Computed values

According to optB88-vdW//r2SCAN+rVV10, the reaction MoF6 → MoF5* + F* at a full inhibitor layer of acetic acid (bound by AcOH → C2H3O2* + ½ H2; 5.6 per nm²) on bare TiN(100) (1.78 nm² cell) (remark: not checked against measurements; from a constrained structure, not a true saddle; the inhibitors move aside, over an unknown barrier; the top may be a constrained point on the way into the layer) has a transition-state energy relative to the separated reactants of -0.17 eV and a change in transition-state energy due to the inhibitor (inhibited − uninhibited, most favorable site on each) of 3.79 eV.
At the rev-vdW-DF2//r2SCAN+rVV10 level, the reaction N-H* + HfCl4 → N-HfCl3* + HCl at a full inhibitor layer of CF3COOH (bound by CF3COOH + NH2* → C2O2F3* + NH3; 3.4 per nm²) on amorphous Si3N4 surface with 4.3 NH2 nm⁻² and 4.3 NH nm⁻² (1.16 nm² periodic slab model) (remark: not checked against measurements; from a constrained structure, not a true saddle; its edge-sharing tetrahedra may be unusually reactive; one patch of a glass that a learned potential made; the slab has a lower form) shows a transition-state energy relative to the separated reactants of 0.64 eV, a transition-state energy relative to the adsorbed state of 1.32 eV and a change in transition-state energy due to the inhibitor (inhibited − uninhibited, most favorable site on each) of 1.71 eV.
At the optB88-vdW//r2SCAN+rVV10 level, the reaction Hf(NMe2)4 → Hf(NMe2)3* + NMe2* (Hf(NMe2)4 = tetrakis(dimethylamido)hafnium) at a full inhibitor layer of butylphosphonic acid (bound by BuPO3H2 → PC4H10O3* + ½ H2; 5.9 per nm²), less one molecule per cell, on clean molybdenum (110) surface (1.54 nm² periodic slab model) (remark: not checked against measurements; a structure isn't fully relaxed; a surface atom is drawn up, over an unknown barrier; from a constrained structure, not a true saddle; the inhibitors move aside, over an unknown barrier; the reference layer relaxed to a lower form) shows a transition-state energy relative to the separated reactants of 8.56 eV, a transition-state energy relative to the adsorbed state of 9.38 eV and a change in transition-state energy due to the inhibitor (inhibited − uninhibited, most favorable site on each) of 11.32 eV.
According to optB88-vdW//r2SCAN+rVV10, the reaction O-H* + Hf(OiPr)4 → O-Hf(OiPr)3* + iPrOH (Hf(OiPr)4 = tetraisopropoxohafnium) at a full inhibitor layer of bis(dimethylamino)dimethylsilane (bound by SiMe2(NMe2)2 + H* → SiC4H12N* + C2H7N; 2.1 per nm²) on amorphous SiO2 with 4.1×10¹⁴ OH/cm² (1.45 nm² periodic slab model) (remark: not checked against measurements; an unconfirmed saddle; one patch of a glass that a learned potential made; the slab has a lower form) has a transition-state energy relative to the separated reactants of -0.55 eV, a transition-state energy relative to the adsorbed state of 0.74 eV and a change in transition-state energy due to the inhibitor (inhibited − uninhibited, most favorable site on each) of 1.05 eV.
According to rev-vdW-DF2//r2SCAN+rVV10, the reaction MoF6 → MoF5* + F* at a full inhibitor layer of aniline (bound by aniline → C6H6N* + ½ H2; 2.0 per nm²), less one molecule per cell, on clean tungsten (110) surface (1.48 nm² periodic slab model) (remark: not checked against measurements; from a constrained structure, not a true saddle; other bonds change too) has a transition-state energy relative to the separated reactants of -3.88 eV and a change in transition-state energy due to the inhibitor (inhibited − uninhibited, most favorable site on each) of -1.27 eV.
According to rev-vdW-DF2//r2SCAN+rVV10, the reaction [C4H4S]* + Ru(tmm)(CO)3 → [C4H4S]Ru(tmm)(CO)2* + CO (Ru(tmm)(CO)3 = tricarbonyl(trimethylenemethane)ruthenium) at a full inhibitor layer of thiophene (bound by thiophene → C4H4S*; 2.5 per nm²) on bare Ru(0001) (1.57 nm² cell) (remark: not checked against measurements; an unconfirmed saddle) has a transition-state energy relative to the separated reactants of 0.06 eV and a transition-state energy relative to the adsorbed state of 0.76 eV.
According to r2SCAN on r2SCAN+rVV10 geometries, the reaction Si-Si + HF → Si-F + H-Si of one molecule with one Si-Si bond in x = 1.75 composition of a-SiOₓ modeled by Si40O70 (reaction at one typical bond 2.38 Å long, with 3 O and 1 Si around the attacked silicon and 3 O and 1 Si around the outgoing one, whose remaining bonds lie 109°, 110° and 117° from the reacting bond) (remark: barely checked against measurements; the glass is a bond-switching model; other bonds change too; probably about 0.2 eV too low, to judge by coupled cluster on molecules) has an E(TS) − E(free molecule) − E(empty glass) of 1.58 eV and a transition-state energy above the molecule's lowest state beside the bond of 1.84 eV.
According to r2SCAN+rVV10, the reaction [C2H3O2]* + Ru(EtCp)2 → EtCp* + [C2H3O2]Ru(EtCp)* (Ru(EtCp)2 = bis(ethylcyclopentadienyl)ruthenium) at a full inhibitor layer of acetic acid (bound by AcOH + OH* → C2H3O2* + H2O; 5.4 per nm²), less one molecule per cell, on amorphous Al2O3 with 7.2 OH per nm² (1.11 nm² cell) (remark: not checked against measurements; from a constrained structure, not a true saddle; one patch of a glass that a learned potential made; the reference layer relaxed to a lower form; the slab has a lower form) has a transition-state energy relative to the separated reactants of 3.46 eV and a transition-state energy relative to the adsorbed state of 4.32 eV.
According to rev-vdW-DF2 on r2SCAN+rVV10 geometries, the reaction Si-O + H2O → Si-OH + H-O of one molecule with one Si-O bond in amorphous SiOCN network in which 11% of the atoms are hydrogen (simulation cell Si40O40N18C10H14) (representative scissile bond of 1.62 Å, attacked Si center bearing 3 O and 1 N, departing O 2-fold coordinated by Si with a bond angle of 120°) (remark: barely checked against measurements; the glass is a bond-switching model; probably about 0.2 eV too low, to judge by coupled cluster on molecules; the attacked bond doesn't fully break) has an E(TS) − E(free molecule) − E(empty glass) of 1.61 eV and a transition-state energy above the molecule's lowest state beside the bond of 2.18 eV.
According to optB88-vdW//r2SCAN+rVV10, the reaction [C2H3O2]* + AlMe3 → Me* + [C2H3O2]AlMe2* (AlMe3 = trimethylaluminium) at a full inhibitor layer of acetic acid (bound by AcOH → C2H3O2* + ½ H2; 6.7 per nm²), less one molecule per cell, on clean copper (111) surface (1.48 nm² periodic slab model) (remark: not checked against measurements) has a transition-state energy relative to the separated reactants of -0.34 eV, a transition-state energy relative to the adsorbed state of 0.68 eV and a reaction energy to the adsorbed products, relative to the separated reactants of -2.03 eV.
At the r2SCAN+rVV10 level, the reaction P-O + NH3 → P-NH2 + H-O of one molecule with one P-O bond in borophosphosilicate glass with three B and two P to 14 Si (modelled as Si28B6P4O75) (mean over 3 typical bonds) (remark: barely checked against measurements; the glass is a bond-switching model; probably about 0.2 eV too low, to judge by coupled cluster on molecules; at some sites a higher saddle may lie on the way; at some sites the H passes by way of another atom) shows an E(TS) − E(free molecule) − E(empty glass) of 1.52 eV.
At the optB88-vdW//r2SCAN+rVV10 level, the reaction [C4H9S]* + Ru(EtCp)2 → EtCp* + [C4H9S]Ru(EtCp) (Ru(EtCp)2 = bis(ethylcyclopentadienyl)ruthenium) at a full inhibitor layer of butanethiol (bound by BuSH + OH* → C4H9S* + H2O; 3.1 per nm²), less one molecule per cell, on amorphous Ta2O5 with 4.7 OH per nm² (1.27 nm² cell) (remark: not checked against measurements; from a constrained structure, not a true saddle; one patch of a glass that a learned potential made; the products lie above the transition state; the slab has a lower form) shows a transition-state energy relative to the separated reactants of 0.61 eV.
At the r2SCAN on r2SCAN+rVV10 geometries level, the reaction Si-OH + H2 → Si-H + H2O of one molecule with one Si-OH bond in amorphous Si36O75H6 cell representing SiO2 with one OH per six silicon atoms (attack at Si with 4 O nearest neighbors, breaking a typical 1.61 Å bond to O, which has 1 H and 1 Si as neighbors and a bond angle of 127°) (remark: barely checked against measurements; the glass is a bond-switching model; probably about 0.2 eV too low, to judge by coupled cluster on molecules) shows an E(TS) − E(free molecule) − E(empty glass) of 2.50 eV and a transition-state energy above the molecule's lowest state beside the bond of 2.53 eV.
At the HSE06-D3(BJ)//r2SCAN+rVV10 level, the reaction MoO2Cl2 → MoO2Cl* + Cl* at a full inhibitor layer of butanethiol (bound by BuSH + OH* → C4H9S* + H2O; 3.3 per nm²) on amorphous HfO2 with 6.7×10¹⁴ OH/cm² (1.19 nm² periodic slab model) (remark: not checked against measurements; from a constrained structure, not a true saddle; one patch of a glass that a learned potential made) shows a transition-state energy relative to the separated reactants of -0.88 eV, a transition-state energy relative to the adsorbed state of 0.52 eV and a change in transition-state energy due to the inhibitor (inhibited − uninhibited, most favorable site on each) of 0.96 eV.
At the rev-vdW-DF2 on r2SCAN+rVV10 geometries level, the reaction Si-F + NH3 → Si-NH2 + HF of one molecule with one Si-F bond in Si36F8O68 model of FSG (SiOF) containing 7 atom % F (single representative bond, r = 1.58 Å, attacked Si: r(Si-F) = 1.58 Å, r(Si-O) = 1.60/1.61/1.61 Å, leaving F: bound to 1 Si) (remark: barely checked against measurements; the glass is a bond-switching model; probably about 0.2 eV too low, to judge by coupled cluster on molecules) shows an E(TS) − E(free molecule) − E(empty glass) of 0.78 eV and a transition-state energy above the molecule's lowest state beside the bond of 1.10 eV.
According to r2SCAN on r2SCAN+rVV10 geometries, the reaction Si-CH3 + NH3 → Si-NH2 + CH4 of one molecule with one Si-CH3 bond in porous organosilicate glass (SiCOH) with a CH3:Si ratio of 2:3 (Si27C18O45H54 model) (scissile bond of 1.84 Å chosen to give a low-energy transition structure, attacked Si center bearing 3 O and 1 C, departing C bearing 3 H and 1 Si, angled 109°, 112° and 112° from that bond) (remark: barely checked against measurements; the glass is a bond-switching model; probably about 0.2 eV too low, to judge by coupled cluster on molecules) has an E(TS) − E(free molecule) − E(empty glass) of 2.11 eV and a transition-state energy above the molecule's lowest state beside the bond of 2.28 eV.